Simulation summary

crystal & symmetry & case & functional & remark & ⁹¹Zr isotropic hyperfine coupling constant [MHz] \\
\hline
baddeleyite (zirconium(IV) oxide) & - & oxygen divacancy (V$_{O}$–V$_{O}$), charge +1, spin 1/2, on the O site with 4 Zr at a mean 2.21 Å and the O site with 3 Zr at a mean 2.09 Å, about C1 symmetry, nucleus: Zr with 7 O at 2.06 to 2.27 Å, 3.41 Å from the atom with the most spin & r2SCAN on HSE06 geometries & hardly checked against measurements for such a metal; much of the isotropic part may be the PAW potential's error; the isotropic part is numerically unsure by about 3 MHz; the orbital term is left out, and may be large; the isotropic part lacks core polarization; in a test radical the isotropic part was over 25% off the all-electron value & -6.23 \\
HfZrO$_4$ (hafnium zirconate) & Pc & oxygen interstitial neighboring an oxygen interstitial (O$_{i}$–O$_{i}$), polar orthorhombic phase, Hf and Zr in alternate (001) planes, charge +1, spin 1/2, about C1 symmetry, nucleus: Zr with 7 O at 2.04 to 2.25 Å, 2.18 Å from the atom with the most spin & HSE06 & this charge is never the stable one; the isotropic part is numerically unsure by about 3 MHz; the isotropic part lacks core polarization & 2.27 \\